DFT results

When chalcopyrite ZnSiAs2 (I-42d) is calculated with DFT-PBEsol, the orientationally averaged effective hole mass (harmonic average) is 0.144 m_0, the G<sub>H</sub> is 44.28 GPa, the Hill Young's modulus E<sub>H</sub> is 111.1 GPa, the c<sub>11</sub> is 116.7 GPa and the c<sub>12</sub> is 53.28 GPa.

When ScAlGa2N4 (Pm) (+3.6% shear strain between [001] and [100]) is calculated with DFT-PBEsol (remark: doubtful), the orientationally averaged effective hole mass (harmonic average) is 1.401 m_0.

We ran optB88-vdW on strontium nitride fluoride (Sr<sub>2</sub>NF) (R-3m) (remark: doubtful) and found that its orientationally averaged effective hole mass (harmonic average) is 2.824 m_0.

When In<sub>2</sub>GaAlS<sub>5</sub>O (Cm) (-1.2% uniaxial strain parallel to [010]) is calculated with optB88-vdW, the orientationally averaged effective hole mass (harmonic average) is 1.193 m_0.

When NaLiNb<sub>2</sub>O<sub>6</sub> (R3) (-1% equibiaxial strain in (0001)) is calculated with DFT-PBEsol, the orientationally averaged effective hole mass (harmonic average) is 2.431 m_0, the energy relative to the unstrained structure is 1.759 meV atom⁻¹ and the direction-averaged in-plane stress σ<sub>ip</sub> (positive for tension) is -2.165 GPa.

When forsterite (dimagnesium silicate) (-0.8% uniaxial strain parallel to [100]) is calculated with DFT-r2SCAN, the orientationally averaged effective hole mass (harmonic average) is 2.110 m_0, the energy relative to the unstrained structure is 0.434 meV atom⁻¹ and the uniaxial stress (+ tensile, − compressive) is -1.479 GPa.

We ran vdW-DF2 on Li<sub>3</sub>AgAuBr<sub>5</sub> (Imm2) and found that its orientationally averaged effective hole mass (harmonic average) is 1.473 m_0.

When BiTeF (P6<sub>3</sub>mc) is calculated with r2SCAN+D3(BJ), the orientationally averaged effective hole mass (harmonic average) is 0.451 m_0.

When an isolated sheet of WSeTe is calculated with rev-vdW-DF2, the orientationally averaged effective hole mass (harmonic average) is 0.527 m_0.

We ran DFT-PBEsol on B<sub>4</sub>NP<sub>3</sub> (Pmm2) and found that its orientationally averaged effective hole mass (harmonic average) is 0.288 m_0.

We ran DFT-r2SCAN on Al4SbAs3 (Amm2) and found that its orientationally averaged effective hole mass (harmonic average) is 0.246 m_0.

When bismuth orthotantalate (BiTaO<sub>4</sub>) (Cmmm) is calculated with DFT-PBE, the orientationally averaged effective hole mass (harmonic average) is 0.414 m_0.

We ran DFT-PBE on KInClBr (P4mm) and found that its orientationally averaged effective hole mass (harmonic average) is 1.127 m_0.

When InGa<sub>2</sub>BN<sub>4</sub> (P3m1) (at a pressure of 4 GPa) is calculated with rev-vdW-DF2, the orientationally averaged effective hole mass (harmonic average) is 0.502 m_0.

When Cd5MgS5Se (P31m) is calculated with rSCAN, the orientationally averaged effective hole mass (harmonic average) is 0.465 m_0.

When orthorhombic ZnSiN2 (Pna21) (-1.5% uniaxial strain along [010]) is calculated with DFT-PBE (remark: doubtful), the orientationally averaged effective hole mass (harmonic average) is 1.221 m_0.